{"compound": "YGa2Sb", "space_group": "P4/mmm", "system": "neutral H interstitial, 32-atom cell, from the pure elements", "method": "r²SCAN", "ΔEf [eV]": 1.16}
{"compound": "Pb5STe4", "space_group": "C2/m", "system": "neutral Cu interstitial, 30-atom cell, from the pure elements", "method": "LDA", "remark": "doubtful: it includes the strain energy of another functional's geometry", "ΔEf [eV]": 0.75}